SCAN gives GeSb2Se4 (space group R-3m) (remark: doubtful: the gap is so narrow that the bands may be inverted) a harmonic mean of the directional hole effective masses of 0.191 m0. r2SCAN predicts that Na2ZrF6 (space group P-62m) (remark: doubtful) has a harmonic mean of the directional hole effective masses of 5.108 m0. r2SCAN gives Sn2Zn3Te5 (space group I-4m2, no. 119) a harmonic mean of the directional hole effective masses of 0.352 m0. r²SCAN+D3(BJ)+SOC predicts that ordered AgAl0.5Ga0.5STe (space group P1, no. 1) has a harmonic mean of the directional hole effective masses of 0.331 m0 and an energy of mixing ΔE_mix (reference states: AgAlSTe and AgGaSTe, both in space group Cc) of 0.721 meV atom⁻¹. vdW-DF predicts that ordered PbZnSe1.5Te0.5 (space group C2, no. 5) (remark: doubtful) has a harmonic mean of the directional hole effective masses of 0.885 m0. PBEsol gives K2NaI3 (space group Immm, no. 71) a harmonic mean of the directional hole effective masses of 0.930 m0, a modulus of rigidity (Hill average) of 6.81 GPa, a Hill Young's modulus E_H of 17.47 GPa, a VRH Poisson's ratio of 0.283, a longitudinal acoustic velocity (polycrystalline average) of 2.583 km s⁻¹ and a polycrystalline transverse sound velocity of 1.421 km s⁻¹. r2SCAN predicts that Sr2CaSbBr3 (space group P4/mmm, no. 123) has a harmonic mean of the directional hole effective masses of 0.360 m0. LDA+SOC predicts that Si2SeS2 (space group Cc, no. 9) has a harmonic mean of the directional hole effective masses of 1.017 m0.